PBEsol with the coupling to phonons predicts that Ti<sub>2</sub>Pt<sub>15</sub>Sn<sub>3</sub> (R-3m) has a linear specific heat coefficient of 14.89 mJ/(mol K²).